{"formula": "wurtzite aluminum nitride", "sg": "P63mc", "case": "Hf_{Al}-Ga_{Al} pair, charge state -1", "xc": "r2SCAN meta-GGA", "⟨q_Bader⟩ over 2 Al atoms at 3.4 Å from the defect centre [e]": 2.41, "N Bader charge (one atom, 3.4 Å from the defect center) [e]": -2.26, "Al Bader charge (one atom, 3.7 Å from the defect center) [e]": 2.44, "Al Bader charge (one atom, 3.9 Å from the defect center) [e]": 2.41, "⟨q_Bader⟩ over 2 N atoms at 4.2 Å from the defect centre [e]": -2.40, "N Bader charge (one atom, 5.7 Å from the defect center) [e]": -2.40}
{"formula": "bare Al(111)", "case": "surface Al atom (bonded to 9 Al, and to 2 O of the adsorbate; 0.1 Å above the adsorbate-free surface's top heavy atom) beside the adsorbed product of the step O2 → O* + O* (O2 dissociates at its O-O bond), coverage 0.91 per nm²", "xc": "r²SCAN on r²SCAN+rVV10 geometries", "remark": "the product may have lower forms", "ground-state Bader charge of Al [e]": 1.35, "atoms-in-molecules (AIM) charge on Al with the core vacancy present and its charge counted [e]": 0.48}